Calculated properties

hydrogen interstitial (H_i) in a-In-Sn-Zn-O with In:Sn:Zn = 4:1:1, q = -1, H–Zn = 1.72 Å, H–In = 1.93 Å, nearest O at 2.50 Å from H | r2SCAN (remark: a learned potential made the glass; this method's wavenumbers just missed their lab check) | largest harmonic wavenumber of the hydrogen vibrations 1420 cm-1 | QTAIM charge of H -0.45 e
hydroxyl-terminated monoclinic HfO₂(1̄11) with 2.3 terminal and 2.3 bridged OH per nm², band of the Hf-O stretch of OH bonded to two Hf (mixed with the bend of OH bonded to two Hf; the higher in wavenumber of 2 such; one mode per cell) at the reacting site before the step O-HfCl3* + H2O → O-HfCl2(OH)* + HCl (earlier: HfCl4 binds at O-H and loses Cl as HCl), 1.3 nm² per periodic cell | rev-vdW-DF2 (remark: such values missed their lab check in r2SCAN+rVV10; less sure, as it couples to atoms that were held) | ν̃_harm 592 cm-1
monoclinic ZrO2 in P21/c, Nb on Zr's site next to interstitial H, charge -1, spin 1/2, about C1 symmetry, nucleus: Zr with 7 O at 2.07 to 2.27 Å, 3.53 Å from the atom with the most spin | PBEsol on HSE06 geometries (remark: hardly checked against measurements for such a metal; the isotropic part is numerically unsure by about 3 MHz; the isotropic part lacks core polarization) | isotropic ⁹¹Zr HFCC -6.20 MHz
bare Al(111) slab, C atom (bonded to H, O and 2 C) of intact adsorbed iPrOH, 0.91 nm⁻² coverage | r²SCAN ΔSCF on r²SCAN+rVV10 geometries (remark: not checked against measurements; the hole is probably overscreened in this small cell) | core-level C 1s binding-energy shift (relative to C bonded to H, O and 2 C in gaseous iPrOH, after adding the adsorbate-free surface's work function) -0.72 eV | final-state (screening) part of the C 1s shift (relative to C bonded to H, O and 2 C in gaseous iPrOH, after adding the adsorbate-free surface's work function) -2.36 eV
subsurface N interstitial in TiSi(210) (Si/Ti termination), axes b < c < a, the most weakly bound atom of an adsorbed layer of 10.3 N atoms/nm² (10 per cell), with the others left on the surface, most stable site 2.15 to 4.3 Å deep | rev-vdW-DF2 (remark: this method missed its lab check on pure metals; the layer reconstructs the surface, and other reconstructions may be lower; reference state: metastable, as a structure with one of the layer's atoms under the surface lies lower) | energy referenced to nitrogen adsorbed on the surface 0.58 eV
Cu(hfac)(cod) adsorbed on Al-terminated θ-CuAl2(001) precovered with 1.6 CH3CH(CH2)CH3 per nm², 1.83 nm² cell, cod: 1,5-cyclooctadiene, hfac: hexafluoroacetylacetonate | rev-vdW-DF2 (remark: the surface itself rearranges; an adsorbed state may be short-lived; it may split as it lands; the layer has a lower arrangement that the search missed) | Bader charge on the adsorbate (net) -2.37 e | adsorption-induced work function shift Δφ -0.18 eV | highest harmonic wavenumber of the adsorbate 3081 cm-1
amorphous In-Zn oxide (In:Zn = 1:5), Zn atom (bonded to 4 O; 2.68 Å from the defect) at interstitial H (charge -1; as a hydroxyl; nearest metals Zn at 2.4 Å, Zn at 2.6 Å, Zn at 2.7 Å, Zn at 2.9 Å and Zn at 3.0 Å) | r2SCAN (remark: such values missed their lab check; a learned potential made the glass; it may ionize in a larger cell; metals trap two of the electrons, and in HSE06 such forms are almost never as stable as charge +1) | zinc-67 quadrupolar coupling C_Q 20.0 MHz | electric-field-gradient (EFG) asymmetry η 0.67
solid Cr(C16H22Si2) (C16H22Si2 has SMILES C[Si](C)(c1ccccc1)[Si](C)(C)c1ccccc1), molecular solid, space group: Pnma, formula units per primitive cell: 4 | rev-vdW-DF2 (remark: this method missed its lab check on differences between like compounds; this functional's sublimation energies depend on the pseudopotentials) | magnitude of the static lattice energy (vibrations neglected) 122.2 kJ mol⁻¹ | Δ_subH at 298 K 117.3 kJ mol⁻¹ | cohesive energy of the crystal relative to unrelaxed molecules 124.3 kJ mol⁻¹ | single-molecule energy change on optimisation in vacuo from the solid-state geometry -2.1 kJ mol⁻¹
aqueous reaction SiF₃-NHSiH₃ + HF₂⁻ (Si–N scission, SiN_x cluster model), plus 2 explicit H2O, etchant conc. 1 M, proceeding associatively | PBE0-D3(BJ)/SMD//B3LYP-D4 (remark: this method missed its lab check) | G_rel of the product complex (25 °C, reference: infinitely separated reactants) -57.5 kJ mol⁻¹
hexagonal hafnium boride (HfB₂) in P6/mmm, No. 191 | RPBE on rescaled r²SCAN geometries | ΔE_f -0.98 eV/atom; vs observed: formation enthalpy -80 kcal/mol (298 K)
anatase TiO₂ (I41/amd) containing 1.8×10²¹ cm⁻³ substitutional F on O sites (3.12% site fraction), periodically repeated neutral dopants, lattice constants fixed at the undoped r2SCAN values, no SOC | HSE06 on r²SCAN geometries (remark: this method missed its lab check) | calculated ΔE_g on doping (host-like band edges) -0.005 eV
Cd(C₂H₇NO)(OH)(H₂O)₄⁺ (aq), octahedral, singlet, ligand bound by 1 amine N, protonated at alcohol O; ligand, in any protonation state: ethanolamine | B3LYP-D4/C-PCM with no outer waters | highest harmonic vibrational frequency 3833 cm-1
Si₀.₅Ge₀.₅(100)-(2×1) slab whose dimer atoms each carry one H, F atom (in F3S; bonded to S; F-S 1.59 Å) of reacted SF4 (split into F3S (on Ge) and F (on Si)), 0.82 nm⁻² coverage | HSE06 ΔSCF on r²SCAN+rVV10 geometries (remark: not checked against measurements; one random arrangement of the alloy; other products may be lower; less sure, as electrons probably drifted into a level that the hole pulls down) | F 1s core-electron binding-energy shift relative to molecular SF₄ in the gas phase, F bound to S, mean over 4 atoms -2.90 eV
beta-Ga₂O₃, Fe at the Ga position neighboring F at the O position, most stable geometry for each charge state | DD-r²SCAN (remark: the supercell may bias an open shell's anisotropy; not checked against measurements) | dE_f/dε for biaxial strain in the (001) plane, tension positive, q = 0 -106 meV/% | formation energy change per unit tensile strain under [100] uniaxial stress, defect charge 0 -10 meV/%
surface reaction SiBr₃Cl(ads) → SiBr₃(ads) + Cl(ads) on ScSi(010) with mixed Sc/Si termination (c < a < b) | rev-vdW-DF2 (remark: this method missed its lab check; the path may rise further; it probably has a faster way to split; only an estimate, as no saddle converged; further bonds break past the saddle) | activation barrier relative to the adsorbed reactant 0.00 eV | transition-state energy referenced to the vapour-phase reactant -3.23 eV
dissociation of adsorbed CH₃CHCH₃ into CH₃CCH₃* and H* on Al-terminated Ni₂Al₃(101̄1) | RPBE//rev-vdW-DF2 (remark: not checked against measurements) | Δ_rE for separately adsorbed species 0.12 eV
TiO₂-terminated tetragonal SrTiO₃ (001), originally clean, after adsorbing 7.4 HCl per square nanometre, 1.21 nm² slab cell | r²SCAN+rVV10 (remark: a rebuilt layer, which a real surface needn't reach) | mean net atomic charge (Bader) before modification, surface Ti that gains 1 added Cl neighbours 2.29 e | post-modification mean Bader charge of surface Ti bound to 1 added Cl 2.30 e | d_bb(Ti–O), mean over intact back bonds, before modification, surface Ti bonded to 1 added Cl 1.929 Å | avg. Ti-O back bond length, modified surface, intact bonds, surface Ti with 1 added Cl 1.968 Å
SiH₃N(CH₃)₂(ads) → SiH₂N(CH₃)₂(ads) + H(ads) on Si-terminated tetragonal WSi₂(112), N(CH₃)₂-precovered at 4.0 nm⁻², slab cell with a surface area of 1.24 nm² | RPBE//rev-vdW-DF2 (remark: it binds differently on the clean surface) | coverage-induced shift of the transition-state energy from its clean-surface value, both relative to the gas phase 2.30 eV
cubic gallium arsenide (GaAs) in F4̄3m, No. 216, As_Ga antisite at the As core of the Lomer edge dislocation, Burgers vector 1/2⟨110⟩, line along ⟨110⟩, glide plane (001), core structure: 5/7 ring, one defect per 16.0 Å of line | r2SCAN (remark: this method missed its lab check in Si; the crystal between the cell's cores is strongly sheared) | binding energy to the dislocation in charge state 0 (positive = attractive) 1.06 eV
Ru(0001) covered by a quarter monolayer of hcp-hollow O in a (2×2) structure, band of the antisymmetric C-H stretch of CH3 bonded to C (the higher in wavenumber of 2 such; one mode per cell) at the reacting site after the step ZnEt2 → ZnEt* + Et*, 1.0 nm² per periodic cell | r²SCAN+rVV10 (remark: the product may have lower forms) | average length of the bonds undergoing the stretching vibration 1.091 Å | Cartesian interatomic force constant along the bond 30.5 eV/Å²
hydroxylated wurtzite ZnO(0001), with 5.6 bridging OH per nm², surface O atom (bonded to 2 H and Zn; donating 2 H bonds to O; 0.6 Å above the adsorbate-free surface's top heavy atom) beside reacted Si2Cl6 (split into Cl5Si2 (on O) and Cl (on Zn)), coverage 0.92 per nm² | PBEsol ΔSCF on r²SCAN+rVV10 geometries (remark: its lab check passed, but had no case like this; the slab has an unscreened polarization field; the slab's own field lowers the top's lines by roughly 0.2 eV against the substrate's; other products may be lower) | O 1s binding energy (referenced to the vacuum level of the adsorbate-free surface, calibrated to one measured line) 535.90 eV | O 1s binding energy shift relative to the substrate peak 2.38 eV
one H trapped in an O vacancy in amorphous SnO₂, mean value over the sites | HSE06 (remark: a learned potential made the glass; not checked against measurements; the RPA puts such levels lower in energy; some of its traps are shallow in r2SCAN, and may ionise in a larger cell; at some sites another trap is over 1 eV lower) | charge-state transition level (+1/-1) under the CBM -0.89 eV | E_C − ε(+1/-1) after any downhill hop in each charge state -1.36 eV
4H-SiC(0001):H (1 ML H on the top Si layer) after substitution of 1.0 H nm⁻² by Cl, reaction H(surface) + 1/2 Cl2(g) → Cl(surface) + 1/2 H2(g), 0.98 nm² slab cell | rev-vdW-DF2//r²SCAN+rVV10 (remark: r2SCAN+rVV10 missed its lab check on metals; on the hexagonally stacked one of this polytype's two terraces) | coverage-averaged reaction energy, 0 → this coverage -1.81 eV
amorphous indium-gallium oxide (1:2 In:Ga), In atom (with a share of the trapped electrons; neighbours O at 2.19, 2.20 and 2.46 Å; nearest metal In at 3.01 Å; 2.85 Å from the defect) at interstitial H (charge -1; as a hydroxyl; nearest metals Ga at 2.5 Å, Ga at 2.6 Å, In at 2.9 Å, In at 3.1 Å and Ga at 3.3 Å) | r²SCAN ΔSCF (remark: not checked against measurements; a learned potential made the glass; it may ionize in a larger cell; metals trap two of the electrons, and in HSE06 such forms are almost never as stable as charge +1; without the cell's charged background, about 0.2 eV higher per unit of positive charge) | ΔBE(In 3d) relative to the In mean in the defect-free film -0.69 eV
hexagonal gallium nitride (GaN) in P6₃mc, No. 186, interstitial F atom at an edge-type threading dislocation (a-type), Burgers vector 1/3⟨11-20⟩, line along [0001], glide plane (1-100), core structure: 8 ring, one defect per 10.4 Å of line | r2SCAN (remark: this method missed its lab check in Si; the clean core has a lower form, which was corrected for; the core shifts or is rebuilt, so it depends on the defects' spacing) | defect–dislocation binding energy at E_F = E_V + 0.5 eV, positive for attraction 4.15 eV | defect–dislocation binding energy at E_F = E_V + 2.03 eV, positive for attraction 3.83 eV
SiH₃CH₃* → CH₃* + SiH₃* on acac-precovered (1.9 nm⁻²) Ni/Si-terminated NiSi(111), 1.54 nm² cell, acac: acetylacetonate | RPBE//rev-vdW-DF2 (remark: not checked against measurements) | Δ_rE for separately adsorbed species -0.78 eV
adsorbate-free Mo(110), one impact of a neutral 25 eV Cl atom, at normal incidence, aiming point 0.1 Å from the highest Mo atom, line of incidence 0.10 Å from surface Mo and 1.47 Å from Mo at a depth of 2.1 Å, substrate at 0 K, depths relative to the highest substrate atom, positive into the substrate | r²SCAN molecular dynamics (remark: one trajectory, not a mean) | projectile depth position (t = 0.7 fs) -3.51 Å | projectile depth position (t = 5.9 fs) -2.88 Å | projectile depth position (t = 11 fs) -2.25 Å | projectile depth position (t = 16.2 fs) -1.63 Å | projectile depth position (t = 20.4 fs) -1.34 Å | projectile depth position (t = 28.6 fs) -1.67 Å
a 5-atom Ni cluster on β-Si3N4(10-10) with 4.5 NH2 and 4.5 NH per nm², lowest flat-lying form | r²SCAN+rVV10 (remark: the flat form isn't level) | shortest Ni-Ni bond length in the cluster 2.22 Å | shortest bond length to surface N 1.96 Å | cluster net charge from Bader analysis -0.09 e | total Hirshfeld spin moment of the cluster 4.2 Bohr magnetons | cluster–support adhesion energy, E_adh (gas-phase cluster fixed in the adsorbed geometry as reference, positive for binding) 3.86 eV
Si-N bond breaking by acid hydrolysis (H₃O⁺ in water, Si3N4 cluster model SiF₃-NHSiH₃), plus 6 explicit H2O, etchant conc. 1 M, proceeding associatively | ωB97M-V/SMD//B3LYP-D4 (remark: this method missed its lab check; ωB97M-V's Si-N barriers are far below those from measured etch rates) | gas-phase electronic term ΔE‡_gas of the Gibbs energy of activation at 25 °C -13.1 kJ mol⁻¹ | continuum solvation component of the Gibbs free energy barrier at 25 °C -15.1 kJ mol⁻¹ | ΔZPVE term in ΔG‡ (25 °C) 9.6 kJ mol⁻¹ | thermal enthalpy term in the activation free energy at 25 °C -0.9 kJ mol⁻¹ | entropic component of the activation free energy (−TΔS, 25 °C) 55.1 kJ mol⁻¹
polar orthorhombic (Pca21) Hf0.75Zr0.25O2 with Ca on 3.12% of the cation sites and compensating vacancies on 1.56% of the O sites, stress-free, one quasi-random Hf23Zr8CaO63 cell | r²SCAN+rVV10 | average QTAIM atomic charge of Ca 1.58 e | average QTAIM atomic charge of Hf 2.73 e | average QTAIM atomic charge of Zr 2.68 e | average QTAIM atomic charge of O -1.36 e
amorphous indium-gallium oxide (1:1 In:Ga), O atom (of a hydroxyl; neighbours In at 2.16 Å (which has 5 O), In at 2.36 Å (6 O); H at 0.976 Å; 0.98 Å from the defect) at interstitial H (charge +1; as a hydroxyl; nearest metals In at 2.6 Å, In at 2.6 Å, In at 3.0 Å, In at 3.4 Å and In at 3.4 Å), broadening width 1 eV, energies corrected to reproduce the experimental peak in ZnO | r²SCAN with half a core hole (remark: not checked against measurements; a learned potential made the glass) | peak absorption cross section at the oxygen K edge (1st peak out of 2) 1.05 Mb | maximum cross-section σ_max of O K-edge absorption peak 2 of 2 1.30 Mb
fluorinated anatase TiO2(101), with 5.2 terminal F and 5.2 bridging F per nm², after adsorbing 3.4 HF per nm², removal of one surface atom as TiF4(g), 1.16 nm² cell | RPBE//r²SCAN+rVV10 (remark: not checked against measurements; a rebuilt layer, which a real surface needn't reach; an upper bound) | minimum removal energy over the sites sampled, any ligands coming from the surface 0.71 eV